{"compound": "K2RuF6", "space_group": "#12", "method": "r²SCAN+rVV10", "volume [Å³/atom]": 14}
{"compound": "VSO3", "space_group": "#62", "method": "DFT (PBE)", "volume [Å³/atom]": 11}